Calculated properties

Calculations on triclinic CsTlAs2F12 [P-1] (under biaxial strain of -3.6% in the (001) plane) with WC yield a me* of 1.03 m_e. Calculations on rhombohedral Sc2PbSnO6 [R3] (shear strain of +2.25% between the [1-100] and [11-20] directions) with DFT-PBEsol yield a me* of 0.76 m_e. With DFT-PBEsol, we obtain for MgZnSiO4 [Imma] a me* of 0.34 m_e. Calculations on rhombohedral zinc tin trioxide [R32] with DFT-PBEsol yield a me* of 0.18 m_e. Calculations on hexagonal InB5N6 [P-62m] with rev-vdW-DF2 yield a me* of 0.38 m_e. With DFT-PBEsol, we obtain for CdMnZnS3 [Imm2] (+1.5% biaxial strain in the (001) plane, other dimensions held) a me* of 0.28 m_e. With DFT (LDA), we obtain for orthorhombic ordered InSe0.5S0.5 [Pnma] a me* of 0.09 m_e. Calculations on monoclinic Al5PAs2Sb2 [Cm] (-1.2% uniaxial deformation along [001]) with PBE+D3(BJ) yield a me* of 0.37 m_e. Calculations on a sheet of tungsten(IV) telluride with PBE+SOC yield a me* of 0.36 m_e. Calculations on YTaO4 [P21] (-1% biaxial strain in the (001) plane) with revPBE yield a me* of 1.45 m_e. Calculations on orthorhombic ordered AlP0.5As0.5 [Pmn21] with DFT-r2SCAN (remark: doubtful) yield a me* of 0.32 m_e. Calculations on monoclinic ordered WSe1.5S0.5 [Cm] (under biaxial strain of +3% in the (100) plane) with DFT (LDA) (remark: doubtful) yield a me* of 0.45 m_e.